{"formula": "reaction Rh(acac)(CO)2* → Rh(acac)(CO)* + CO* on Rh(111) precovered with 1.3 acac per nm²", "case": "1.57 nm² cell, acac: acetylacetonate", "xc": "rev-vdW-DF2", "d(Rh–C) at the transition state for the bond being cleaved [angstrom]": 2.24, "magnitude of the imaginary frequency at the transition state in the rigid-slab approximation [1/cm]": 201, "net charge on the adsorbate at the saddle point (Bader partitioning) [e]": -0.48, "E_ZPE(TS) − E_ZPE(IS) [eV]": -0.04}